Calculated properties

r2SCAN+rVV10 run on NiTa2Se4 (P3m1) finished: ρ = 8.88 g/cm^3, cohesive energy Ec = 5.37 eV/atom, density of states at the Fermi energy = 0.665 per eV per atom
DFT-r2SCAN run on Li₃NiH₆ (lithium nickel hydride) (Fm3̄m) finished: largest local moment = 0.51 Bohr magnetons, μ_0M_s = 0.14 T, modulus of the electron spin polarization P(EF) = 24 %
DFT-PBE run on Cs₃Mn₂Fe₄As₆ (cesium manganese iron arsenide) (Immm) finished: largest local moment = 3.01 Bohr magnetons, μ_0M_s = 0.00 T, modulus of the electron spin polarization P(EF) = 0.0 %, energy gain of the FM state over the most stable alternative spin configuration = -58 meV per magnetic atom
DFT-r2SCAN run on Sc2Co17 (R-3m) finished: largest local moment = 1.95 Bohr magnetons, μ_0M_s = 1.45 T, modulus of the electron spin polarization P(EF) = 63 %, energy gain of the FM state over the most stable alternative spin configuration = 104 meV per magnetic atom
DFT-r2SCAN run on CsPdInF6 (F-43m) finished: enthalpy of formation = -2.38 eV/atom
DFT-PBE run on TmVO4 (I41/a) finished: enthalpy of formation = -3.01 eV/atom
DFT-r2SCAN run on CaCu5-type YFe5 (P6/mmm) finished: calculated bandgap = 0.00 eV
DFT-PBE run on Rb2Mn5S6 (F222) finished: net spin moment = 0.38 μB/atom
DFT-r2SCAN run on HfPdAu (P4/nmm) finished: modulus of rigidity (G) = 65 GPa, elastic modulus (E) = 174 GPa
DFT-r2SCAN run on ScMnCo₂Si₂ (scandium manganese cobalt silicide) (Pmn2₁) finished: enthalpy of formation = -0.59 eV/atom
diffusion Monte Carlo on cohesion (with LDA's fixed nodes, against r2SCAN+rVV10) run on antimony selenoiodide (SbSeI) (Pnma) finished: DMC correction to the cohesive energy = -0.18 eV/atom
DFT-PBE run on W₅Si₃B (P6₃/mcm), spin-restricted finished: ρ = 13.70 g/cm^3, cohesive energy Ec = 7.01 eV/atom, density of states at the Fermi energy = 0.65 per eV per atom
DFT-r2SCAN run on Zr2Tl3Ge2Te2 (I4/mmm) finished: modulus of rigidity (G) = 21 GPa, elastic modulus (E) = 55 GPa
DFT-PBE run on Y-Cu-Be-Al compound Y₂Cu₆Be₉Al₂ (R3̄m) finished: ρ = 5.00 g/cm^3, E_hull (compound itself excluded from the hull) = 73 meV per atom, cohesive energy Ec = 3.87 eV/atom, density of states at the Fermi energy = 0.34 per eV per atom
diffusion Monte Carlo on cohesion (with LDA's fixed nodes) run on cristobalite-like boron phosphate finished: DMC cohesive energy = 5.97 eV/atom
DFT-r2SCAN run on CeRe₃B₂ (cerium rhenium boride) (P6/mmm) finished: calculated bandgap = 0.00 eV